Compound & Space group & System & Functional & Remark & Result \\
\hline
Zn5CdSSe5 & No. 156 & - & r2SCAN & - & volume 23.2 Å³/atom \\
Cu2Fe3Ir3 & No. 65 & ε_biax = -3.6% in the (001) plane, all other strains zero & r2SCAN & - & magnetic moment 1.28 μB/atom \\
Ru2NiAl3 & P4/mmm & -0.8% uniaxial strain along [001] & r2SCAN & - & density of states within about 0.2 eV of the Fermi level 0.535 states/eV per atom; energy relative to the unstrained cell 0.789 meV/atom; uniaxial stress, positive in tension -2.156 GPa \\
Hf2PtS6 & P-3m1 & - & LDA (VWN) & - & calculated smallest direct gap 1.262 eV \\
C2H3P & No. 36 & - & HSE06+D3 & - & calculated band gap 4.67 eV \\
C8H8O2Se2 & No. 2 & using the C8H8O2S2 cell parameters & r2SCAN & doubtful & hole mass (harmonic mean over directions) 2.520 m_e \\
Ir3Ca5S12 & No. 189 & uniaxial strain ∥ [1-100]: +1.6% & r2SCAN & - & density of states within about 0.4 eV of the Fermi level 0.652 states/eV per atom; energy relative to the unstrained cell 0.400 meV/atom; uniaxial stress, positive in tension 0.431 GPa \\
Cu2GaAlSe4 & C2 & - & r2SCAN & - & energy relative to the I-42m order -12.23 meV/atom \\